{"formula": "CoTeI", "sg": "C2/m", "case": "sheet, 1 layer", "xc": "LDA", "calculated bandgap [eV]": 0.64}
{"formula": "CuPtSc", "sg": "I4mm", "xc": "HSEsol", "calculated bandgap [eV]": 0.00}
{"formula": "16H polytype of CdI2", "sg": "P63mc", "case": "2D form, 1 layer", "xc": "LDA", "calculated bandgap [eV]": 2.40, "measured": "bulk CdI2 (phase not stated): band gap 3.1 eV (bulk)"}
{"formula": "Al2GaV5", "case": "film with its surfaces parallel to the (100) planes, about 9 Å thick ({110} on the underlying tetragonal axes)", "xc": "PBEsol", "calculated bandgap [eV]": 0.00}
{"formula": "Y5Sn3", "sg": "I4/mcm", "case": "(101) surface, 8.1 Å film", "xc": "LDA", "calculated bandgap [eV]": 0.00}
{"formula": "Cu2GeTe3", "case": "film with its surfaces parallel to the (010) planes, about 13 Å thick, with S for the outermost Te", "xc": "PBEsol", "calculated bandgap [eV]": 0.00}
{"formula": "MgScY2(110) slab", "sg": "P4mm", "case": "7.4 Å film", "xc": "HSE06", "calculated bandgap [eV]": 0.00}
{"formula": "W4Cr5", "sg": "I4/mmm", "xc": "PBEsol", "calculated bandgap [eV]": 0.00}
{"formula": "Ir2MgZn6", "case": "film with its surfaces parallel to the (11-20) planes, about 7 Å thick ({10-10} on the underlying hexagonal axes), with Ag for the outermost Zn", "xc": "r²SCAN", "calculated bandgap [eV]": 0.00}
{"formula": "ordered Hf0.25Zr0.75Sb0.5P0.5", "sg": "P3m1", "xc": "HSEsol", "calculated bandgap [eV]": 0.00}
{"formula": "ordered ZrPtTe1.5Se2.5", "sg": "Pm", "xc": "HSE06", "calculated bandgap [eV]": 0.00}
{"formula": "AgGa3PdRhY3", "sg": "P-6", "xc": "optPBE-vdW", "calculated bandgap [eV]": 0.00}